Calculated properties

With Hartree-Fock, we obtain for ordered La2Se0.5S1.5Po (No. 8) (remark: doubtful: it includes the strain energy of another functional's geometry) an energy of mixing ΔE_mix (reference states: La2S2Po and La2Se2Po, both in space group P-3m1) of 6.550 meV/atom.
Calculations on ordered La2Se1.5S0.5Po (No. 8) with HSE (remark: doubtful: it includes the strain energy of another functional's geometry) yield an energy of mixing ΔE_mix (reference states: La2S2Po and La2Se2Po, both in space group P-3m1) of 6.068 meV/atom.